Simulation summary

formula	symmetry	system	functional	remark	electron effective mass [m₀]
Cs2F2I4Ru	I4/mmm	-	r²SCAN	doubtful	6.74
Ca3HfN6Sn2	C2/m	-	GGA-PBEsol	-	0.23
HgZn4SeTe4	R3m	-	r²SCAN	-	0.08
ordered Cd0.2Zn0.8O	I-4	-	r²SCAN	-	0.14
HfMg2O6Ti	R3	-	r²SCAN	doubtful	5.18
Sr2ZnO2I2	I4/mmm	sheet, 2 layers	rVV10	-	0.33
BrCoTe	C2/m	-	r2SCAN+rVV10	doubtful	0.59
Pt2S10Sn3	C2/m	-	HISS	-	0.75
AlGa3In4S6Se2	-	two-dimensional (2D) nanosheet	PBEsol+D3	-	0.23
AtFRa	P4/nmm	-	mBEEF	-	0.24
S4SnTe	C2/m	two-dimensional (2D) nanosheet, 1L	LDA	-	0.39
CdO6Sr2Te	C2/m	-	r2SCAN+D4	-	0.38
Cd4HgS4Se2Zn	Cm	-	GGA-PBEsol	-	0.08
Pb2SeSrTe2	C2	-	mBEEF	-	0.20
Mg4SSeTe3Zn	P1	-	GGA-PBEsol	-	0.17
Bi2GeS4	R-3m	two-dimensional (2D) nanosheet, 1L	rVV10	-	0.16
MgGa2SnAs4	I-42m	-	r²SCAN	-	0.06
ordered WSe0.5Te1.5	Cm	-	MVS	-	0.55
Ba2Hf3O8	C2/m	-	r²SCAN	-	0.72
NbO8Sc2Ta	Immm	-	WC	-	0.90
Ag4B4SSe6Te	P1	-	LDA	-	0.22
CsP2RbZn2	P-3m1	-	HISS	-	0.39
MgPbSSe	P-6m2	-	r²SCAN	doubtful	0.68
Cd2HgMg2Te6Zn	Cm	-	GGA-PBEsol	-	0.09